PBE gives Al₂AsSb (#115) (-2% uniaxial strain parallel to [110]) an energy relative to the unstrained cell of 2.120 meV/atom and a uniaxial stress, positive in tension of -1.236 GPa.

TPSS predicts that CoNi₃Si₄ (#6) has a computed band gap of 0.00 eV.